Calculations on KTiON [P4/nmm, #129] with DFT-r2SCAN yield a formation enthalpy of -2.1 eV per atom.

With DFT-r2SCAN, we obtain for Fe3Al2N3 [P-3m1, #164] a formation enthalpy of -0.4 eV per atom.

Calculations on TiTa2N4 [R-3m, #166] with DFT-r2SCAN yield a formation enthalpy of -1.2 eV per atom.

With DFT-r2SCAN, we obtain for ordered Rb0.0625K0.1875Li0.75NbO2 [P-3m1, #164] a formation enthalpy of -2.5 eV per atom.

Calculations on Na2Zn3Sn2S8 [Pc, #7] with DFT-r2SCAN yield a formation enthalpy of -0.8 eV per atom.

With DFT-r2SCAN, we obtain for Ca2NdCd2 [P4/mbm, #127] a formation enthalpy of -0.2 eV per atom.

Calculations on SrLa2BeN3 [P4/mmm, #123] with DFT-PBEsol yield a formation enthalpy of -1.1 eV per atom.

Calculations on Ca3MgCdO5 [I4mm, #107] with DFT-r2SCAN yield a formation enthalpy of -2.7 eV per atom.